Calculated properties

| Formula | System | Theory | Remark | Result |
|---|---|---|---|---|
| CH2 adsorbate on the (0001) surface of α-quartz SiO2 with a geminal silanol coverage of 9.7 per nm² | intact molecule, surface coverage 0.70 nm^-2 | r2SCAN+rVV10 | at best metastable, as a reacted form is lower in r2SCAN+rVV10 | adsorption-induced deformation energy of the surface 2.22 eV; adsorbate distortion energy 0.27 eV; adsorbate-surface interaction energy relative to the deformed fragments -3.27 eV; nonlocal correlation contribution to the adsorption energy (dispersion) -0.16 eV; adsorption-induced change in zero-point energy 0.29 eV; highest harmonic wavenumber of the adsorbate 3178 cm^-1 |
| B2H6 adsorbed on bare monoclinic HfO2(-111) | coverage 0.76 per nm², intact | r2SCAN+rVV10 | at best metastable, as a reacted form is lower in r2SCAN+rVV10 | adsorption-induced deformation energy of the surface 0.05 eV; adsorbate distortion energy 0.03 eV; adsorbate-surface interaction energy relative to the deformed fragments -0.69 eV; nonlocal correlation contribution to the adsorption energy (dispersion) -0.25 eV |
| atomic N adsorbed on fluorinated α-Al2O3(0001), with 15.3 bridging F per nm² | coverage 0.73 per nm² | r2SCAN+rVV10 | - | adsorption-induced deformation energy of the surface 0.00 eV; adsorbate-surface interaction energy relative to the deformed fragments -0.07 eV; nonlocal correlation contribution to the adsorption energy (dispersion) -0.05 eV; adsorption-induced change in zero-point energy 0.01 eV |
| Si(OEt)4 adsorbed on Si(100)-(2×1), with one NH2 and one H on each dimer, and every NH2 on the same side of the row | intact molecule, surface coverage 0.85 nm^-2 | r2SCAN+rVV10 | - | adsorption-induced deformation energy of the surface 0.03 eV; adsorbate distortion energy 0.05 eV; adsorbate-surface interaction energy relative to the deformed fragments -0.80 eV; nonlocal correlation contribution to the adsorption energy (dispersion) -0.45 eV |